- Ru at the Σ13 (431)[-111] symmetric tilt grain boundary in bcc Mo, substituting for Mo, 0.99 solute atoms per nm²: r²SCAN minimum Ru–Mo separation 2.47 Å, Ru solute Bader net charge -1.00 e, normal expansion relative to the clean grain boundary -0.02 Å